Simulation summary

At the DFT (r2SCAN) level, a sheet of Sr2SeBr2 (space group R-3m) (3 layers) shows an EA of 3.06 eV.
According to BEEF-vdW, 1T-SiTe2 (space group P-3m1) has a density of states N(E) averaged over approximately EF ± 0.4 eV of 0.476 states/eV per atom.